DFT results

Formula & System & Theory & Remark & Result \\
\hline
amorphous HfO2 with 6.7 OH per nm² & reaction O-H* + ZrCl4 → O-ZrCl3* + HCl at a full inhibitor layer of butanethiol (bound by BuSH + OH* → C4H9S* + H2O; 3.3 per nm²), 1.19 nm² cell, gas at 10 Pa & transition-state theory on ωB97M-V//r²SCAN+rVV10 & not checked against measurements; from a constrained structure, not a true saddle; one patch of a glass that a learned potential made; with estimated vibrations & Arrhenius activation energy of the reaction from the adsorbed state (250 °C) 0.90 eV; log10 of the rate constant of the reaction from the adsorbed state in s⁻¹ (250 °C) 4.4; log10 of the reaction probability per collision (250 °C) 0.0 \\
bare TiN(100) & reaction RuO4 → RuO3* + O* at a full inhibitor layer of methanethiol (bound by MeSH → CH3S* + ½ H2; 6.2 per nm²), 1.78 nm² cell, gas at 10 Pa & transition-state theory on rev-vdW-DF2//r²SCAN+rVV10 & not checked against measurements; from a constrained structure, not a true saddle; includes a rearrangement of the surface; with estimated vibrations & log10 of the reverse rate constant in s⁻¹ (250 °C) 12.4 \\
W(110)-(2×1)-O (0.5 ML, threefold hollow sites) & tetrakis(dimethylamido)hafnium adsorbed on a full inhibitor layer of butanethiol (bound by BuSH → C4H9S* + ½ H2; 5.3 per nm²), less one molecule per cell,, 1.70 nm² cell & transition-state theory on r²SCAN+rVV10 & not checked against measurements; the reference layer relaxed to a lower form; with estimated vibrations & log10 of the rate constant of molecular desorption in s⁻¹ (150 °C) 12.6 \\
Ru(0001) (clean surface) & tricarbonyl(trimethylenemethane)ruthenium adsorbed on a full inhibitor layer of diethyl sulfide (bound by Et2S → C2H5S* + C2H5*; 2.5 per nm²), less one molecule per cell,, 1.57 nm² cell & rev-vdW-DF2//r²SCAN+rVV10 & not checked against measurements; the inhibitors move aside, over an unknown barrier & molecular adsorption energy (negative if bound) -3.17 eV \\
amorphous SiO2 with 4.1 OH per nm² & reaction O-H* + HfCl4 → O-HfCl3* + HCl at a full inhibitor layer of octylphosphonic acid (bound by OctPO3H2 + OH* → PC8H18O3* + H2O; 4.1 per nm²), less one molecule per cell,, 1.45 nm² cell & r²SCAN+rVV10 & one patch of a glass that a learned potential made; the reference layer relaxed to a lower form; the slab has a lower form & Bader charge of the reacting O atom at the transition state -1.52 e; Bader charge of the reacting H atom at the transition state 0.39 e; Bader charge of the reacting Hf atom at the transition state 2.59 e; Bader charge of the reacting Cl atom at the transition state -0.39 e \\